| Formula | Symmetry | Case | Method | Remark | Result |
|---|---|---|---|---|---|
| HfZrAs2S2 | Imm2 | (100) surface, 3.6 Å film | r²SCAN | - | surface energy 0.99 J/m2 |
| ordered CdS0.25Se0.75 | P3m1, no. 156 | - | PBE0 | - | theoretical maximum gap around the Fermi energy 2.221 eV; theoretical energy gap between occupied and unoccupied states 2.221 eV |
| Ag1 Al3 Cu1 | P-3m1, no. 164 | palladium replacing silver (Pd_{Ag}), 1 of 8 replaced | HSE | - | average DOS within approximately ±0.4 eV of the Fermi level 0.245 states/eV per atom |
| Ag3 Cu1 | P4/nmm, no. 129 | neutral vacant silver site (Va_{Ag}) (site 2 of 3), in the copper-rich limit, using a cell of 32 atoms | SOGGA | doubtful: it includes the strain energy of another functional's geometry | energy of formation 1.29 eV |
| Ag2 S3 Sb1 | Imm2, no. 44 | (100) face, 9.2 Å thin film | DFT-LDA | - | E_vac − E_CBM 4.77 eV |
| Ca2 Ru1 Zn3 | R-3m, no. 166 | lanthanum replacing calcium (La_{Ca}), 1 of 8 replaced | HSE | - | substitution energy -0.19 eV |
| In2Ag2Au2BiSb | Amm2 | - | HSE | doubtful: it includes the strain energy of another functional's geometry | ΔH_mix relative to In2Au4BiSb (Amm2) and In2Ag4BiSb (Amm2) 3.401 meV atom⁻¹ |
| In5GaP6 | C222 | neutral P vacancy (next to 1 Ga and 3 In), 24-atom cell | DFT-LDA | doubtful | net spin magnetic moment per cell 0.364 μB; maximum local spin moment 0.080 μB |